First-principles data

Within a mean-field microkinetic model on optB88-vdW//rev-vdW-DF2 (worse than guessing on published processes), thermal ALD of CoSi₂ on Si-terminated CoSi₂(111) using Co(iPr-amd)2 followed by SiH₂Cl₂ (doses: 10 Pa for 2 s then 100 Pa for 10 s, with 5 s purges, iPr-amd: N,N'-diisopropylacetamidinate) (remark: this model missed its lab check; growth from the precursor alone may be false; the precursor already loosens a ligand as it lands; the model has no sink for the precursor's carbon, so any that stays limits growth; some by-products' volatility is assumed; saturation is unsure, as dense layers rebuild the surface; self-limited growth, with solid Si3N4 favoured; growth that counts as self-limited may still rise with the dose) is found to have a net growth per cycle (GPC) of Co at 400 °C of 8.9 atoms/nm² and a net growth per cycle (GPC) of Si at 400 °C of 18 atoms/nm².
thermal ALD of CoSi on Co/Si-terminated CoSi(100) from Co(CH2CHCH2)(CO)3, then SiH3CH3 (doses: 10 Pa for 2 s then 100 Pa for 10 s, with 5 s purges) was studied in a mean-field microkinetic model on r2SCAN+rVV10//rev-vdW-DF2 (worse than guessing on published processes) (remark: this model missed its lab check; growth from the precursor alone may be false; the model has no sink for the precursor's carbon, so any that stays limits growth; the slab's lower magnetic state isn't used; no growth of CoSi, with solid SiC favoured; that may be false, as this functional puts deposition too far uphill; not yet steady; a gap in growth may be false, as a full layer can jam in the model), where its net growth per cycle (GPC) of Co at 200 °C equals 0.0089 atoms/nm² and its net growth per cycle (GPC) of Si at 200 °C equals 0.018 atoms/nm².